First-principles data

| crystal | space group | theory | directionally averaged hole effective mass (harmonic mean) [m0] |
|---|---|---|---|
| cubic Mg$_3$PbSe$_4$ | P$\bar{4}$3m | LDA | 0.663 |